Computed values

r2SCAN meta-GGA gives V2Fe2Au (space group P4/mbm) an ε2 at 3 eV excluding the intraband (Drude) term of 19 and an ε2 at 5 eV excluding the intraband (Drude) term of 9.8. r2SCAN+U gives TlNiAlF6 (space group P312) a Vzz at the Tl nucleus of -9.29 ×10²¹ V/m², an electric field gradient asymmetry η at the thallium nucleus of 0.00, a Vzz at the Ni nucleus of 0.84 ×10²¹ V/m², an electric field gradient asymmetry η at the nickel nucleus of 0.00, a Ni quadrupolar coupling constant CQ (absolute value) of 3.27 MHz and a highest Ni NQR frequency of 1.64 MHz.